{"compound": "NiAs-type AlP", "system": "Sb on the P site, 1 in 18", "method": "mBEEF", "density of states within about 0.4 eV of the Fermi level [states/eV per atom]": 0.170}
{"compound": "Ca2CuO3", "space_group": "Immm", "system": "P on the O site (next to 2 Cu), 1 in 15", "method": "DFT-LDA", "density of states within about 0.4 eV of the Fermi level [states/eV per atom]": 0.220}
{"compound": "A15 Ta3Au", "system": "Be on the Au site, 1 in 8", "method": "rMS-RPBEl", "density of states within about 0.4 eV of the Fermi level [states/eV per atom]": 0.991}
{"compound": "TaNb6C2N5", "space_group": "P-6m2", "method": "optB86b-vdW", "density of states within about 0.4 eV of the Fermi level [states/eV per atom]": 0.389}
{"compound": "RuBr3", "space_group": "P63/mcm", "system": "neutral Cu interstitial defect, 24-atom cell", "method": "hybrid DFT (HSE06)", "remark": "doubtful: the run may have ended in a false, metastable or unconverged electronic or spin state", "density of states within about 0.4 eV of the Fermi level [states/eV per atom]": 0.209}
{"compound": "Mn5Co6Ge", "space_group": "Immm", "method": "hybrid DFT (HSE06)", "density of states within about 0.4 eV of the Fermi level [states/eV per atom]": 0.309, "spin polarisation near the Fermi level [%]": -17.18, "largest spin moment on one atom [μB]": 3.647}
{"compound": "BaPdAgZn", "space_group": "R3m", "method": "DFT (PBEsol)", "density of states within about 0.4 eV of the Fermi level [states/eV per atom]": 0.404}
{"compound": "IrMoO5", "space_group": "Amm2", "system": "Nb on the Mo site, 1 in 4", "method": "r²SCAN+rVV10+SOC", "remark": "doubtful: the average over energy may be far from the value at the Fermi level itself, and can even change the other way", "density of states within about 0.4 eV of the Fermi level [states/eV per atom]": 0.262}
{"compound": "Sr3Ag11", "space_group": "C2/m", "system": "Ca on the Sr site (16-fold site), 1 in 6", "method": "hybrid DFT (HSE06)", "density of states within about 0.4 eV of the Fermi level [states/eV per atom]": 0.300}
{"compound": "ScNbFeSiGe", "space_group": "Cm", "method": "HISS+SOC", "density of states within about 0.4 eV of the Fermi level [states/eV per atom]": 0.419}
{"compound": "AlSnS2", "space_group": "R-3m", "method": "DFT (r2SCAN)", "density of states within about 0.4 eV of the Fermi level [states/eV per atom]": 0.172}
{"compound": "Sr3Nb4O12", "space_group": "Im-3", "system": "W on the Nb site, 1 in 8", "method": "DFT (r2SCAN)", "density of states within about 0.4 eV of the Fermi level [states/eV per atom]": 0.201}
{"compound": "ScCuB", "space_group": "Cmcm", "system": "neutral Cu-site vacancy, 30-atom cell", "method": "DFT (r2SCAN)", "density of states within about 0.4 eV of the Fermi level [states/eV per atom]": 0.366}
{"compound": "Cu5SbAs2Se8", "space_group": "P1", "system": "middle pair", "method": "hybrid DFT (HSE06)", "density of states within about 0.4 eV of the Fermi level [states/eV per atom]": 0.325}
{"compound": "Ni2Ag2Cu2Al9", "space_group": "P3m1", "system": "neutral Al-site vacancy (site 6 of 9), 45-atom cell", "method": "optPBE-vdW", "density of states within about 0.4 eV of the Fermi level [states/eV per atom]": 0.221}
{"compound": "SrCo3Ge2", "space_group": "P6/mmm", "system": "Al on the Ge site, 1 in 12", "method": "DFT (r2SCAN)", "density of states within about 0.4 eV of the Fermi level [states/eV per atom]": 0.804}
{"compound": "Pt3Au2Cu4", "space_group": "C2/m", "system": "neutral Pt-site vacancy (next to 3 Au, 6 Cu and 3 Pt), 36-atom cell", "method": "hybrid DFT (HSE06)", "density of states within about 0.4 eV of the Fermi level [states/eV per atom]": 0.263}
{"compound": "BaCaZn2Ge2", "space_group": "P-3m1", "system": "neutral Ca antisite on the Ba site, 24-atom cell", "method": "DFT (PBEsol)", "density of states within about 0.4 eV of the Fermi level [states/eV per atom]": 0.266}
{"compound": "La4SnSb2", "space_group": "I-42d", "system": "neutral Sb vacancy, 28-atom cell", "method": "HSEsol", "density of states within about 0.4 eV of the Fermi level [states/eV per atom]": 0.864}
{"compound": "LaYBiTe", "space_group": "R3m", "system": "P substituting for Te, 1 in 7", "method": "r²SCAN+D3(BJ)", "density of states within about 0.4 eV of the Fermi level [states/eV per atom]": 0.405}
{"compound": "Zr3TiFe4H4", "space_group": "Fmm2", "method": "DFT (PBEsol)", "density of states within about 0.4 eV of the Fermi level [states/eV per atom]": 0.588, "spin polarisation near the Fermi level [%]": 14.33, "shear modulus (Hill average) [GPa]": 63.17, "Young's modulus (Hill average) [GPa]": 167.3, "highest zone-centre vibration of the computed cell [cm⁻¹]": 1423, "largest spin moment on one atom [μB]": 1.024}
{"compound": "MgAgZn", "space_group": "P-6m2", "system": "Cd substituting for Zn, 1 in 12", "method": "hybrid DFT (HSE06)", "density of states within about 0.4 eV of the Fermi level [states/eV per atom]": 0.232}
{"compound": "In5Sn2", "space_group": "C2/m", "method": "MVS", "density of states within about 0.4 eV of the Fermi level [states/eV per atom]": 0.485}
{"compound": "AuNiSb", "space_group": "F-43m", "method": "hybrid DFT (HSE06)", "density of states within about 0.4 eV of the Fermi level [states/eV per atom]": 0.416}